We ran HSE06 on the vacancy–N complex (VAl–NO) in theta-alumina in C2/m, no. 12 (charge -1, spin 1/2, on the Al site with 4 O at a mean 1.77 Å and the O site with 3 Al at a mean 1.79 Å, about C1 symmetry, nucleus: Al with 3 O at 1.74 to 1.78 Å and 1 N at 1.89 Å, 1.89 Å from the atom with the most spin) (remark: this charge is never the stable one; the isotropic part lacks core polarization) and found that its smallest-magnitude principal value of the ²⁷Al hyperfine tensor is -11.2 MHz, its principal ²⁷Al hyperfine coupling of second-largest magnitude is -17.5 MHz and its ²⁷Al principal hyperfine constant Aii (largest in magnitude) is -18.6 MHz.